Computed values

[PBE+D3(BJ)] Ga2Tl2SSe3 (P3m1), under an applied pressure of 1.5 GPa: V/N = 25.4 Å³/atom
[HSE06@PBE] Bi2SnSb2Te7 (P3m1) (remark: doubtful: the step to a band edge, which was taken from another method's bands, may not hold here): calculated min. direct gap = 0.344 eV
[DFT (PBE)] SrSbBr (Fmmm), at the lattice parameters of BaSbBr: calculated E_gap = 0.00 eV
[PET-MAD-S 1.6 (machine-learned potential)] Bi5Cd (P-62m), under an applied pressure of 6 GPa: V/N = 27.8 Å³/atom
[DFT (PBE)] HfO2 (Pca21), -2% biaxial strain in the (001) plane: lattice constant a = 5.162 Å, length of lattice vector b = 4.947 Å, cell parameter along the c axis = 5.143 Å, mass density = 10.65 g/cm³, mean NN distance = 2.052 Å, distance from hafnium to the closest atom in its first coordination shell = 2.021 Å [observed: unstrained HfO2 (phase not stated): density = 10.2 g/cm³]
[r2SCAN meta-GGA] MgZnSSe (P3m1): V/N = 22.7 Å³/atom
[DFT (PBE)] B2 FeCo (remark: without LO-TO splitting): highest-frequency Γ mode without LO–TO splitting = 240 cm-1
[PET-OMat-S (machine-learned potential)] tantalum arsenide (I4_1md): V/N = 17.6 Å³/atom
[SevenNet-l3i5 (machine-learned potential)] MgPtO2 (R-3m): V/N = 11.8 Å³/atom
[r2SCAN meta-GGA] InAlSc2Y2N6 (P2/m), biaxial ε_∥ = -3%, (001) plane: V/N = 11.8 Å³/atom
[DFT (PBEsol)] rhombohedral bismuth ferrite (R3c), under an applied pressure of 10 GPa: largest atomic spin magnetic moment = 3.236 μ_B [observed: BiFeO3 (perovskite, R3c) at ambient pressure: ordered moment = 3.7 μB (for Fe, neutron diffraction)]
[DFT-LDA] AuZr3 (Pm-3n), at the lattice parameters of Ta3Au: calculated E_gap = 0.00 eV [observed: unstrained AuZr3 (Pm-3n): band gap = 0 eV (a metal, no gap)]
[DFT (PBEsol)] Ba2YCu3O8 (P4/mmm), +1% biaxial strain in the (001) plane: calculated E_gap = 0.00 eV
[r2SCAN+rVV10] CdPbS2 (Cm): density of states within about 0.2 eV of the Fermi energy = 0.028 states/eV per atom
[DFT (PBE)] WAs (I4_1md), at the lattice parameters of TaAs: density of states within about 0.2 eV of the Fermi energy = 0.680 states/eV per atom, Fermi velocity averaged over the Fermi surface = 3.831 10⁵ m/s
[PW91] ZnGeCl6, freestanding sheet: calculated E_gap = 2.52 eV
[SevenNet-0 (machine-learned potential)] MnFe2Ni (P3m1): Hill shear modulus = 114.5 GPa, Young's modulus (Voigt–Reuss–Hill average) = 296.6 GPa, c11 = 419.9 GPa, c12 = 225.0 GPa, c13 = 94.21 GPa, c33 = 509.9 GPa
[LAK] lithium indium telluride (P3m1), biaxial ε_∥ = +1.5%, (0001) plane: calculated E_gap = 0.31 eV [observed: unstrained LiInTe2 (chalcopyrite, I-42d): band gap = 1.46 eV]
[MACE-MPA-0 (machine-learned potential)] NbBiPb2O6 (Pmm2): lowest ω_opt(Γ) (< 0 if imaginary) = -118.7 cm-1
[RPBE] NiO, sheet: WF = 4.76 eV
[DFT-LDA] rutile titanium dioxide, biaxial ε_∥ = +0.75%, (001) plane: calculated min. direct gap = 1.895 eV [observed: unstrained TiO2 (rutile, P42/mnm): smallest direct gap = 3.2 eV]
[DFT (PBE)] Ag2TlAsO4 (I-42m): directional harmonic mean hole mass ⟨1/m_h*⟩⁻¹ = 1.410 m_0
[SevenNet-l3i5 (machine-learned potential)] TaNbVN3 (P3m1): V/N = 10.1 Å³/atom
[rVV10] MgSiSe3 (Cm), at 1.5 GPa: lattice constant a = 14.28 Å, length of lattice vector b = 3.624 Å, cell parameter along the c axis = 9.331 Å, mass density = 3.986 g/cm³, mean NN distance = 2.419 Å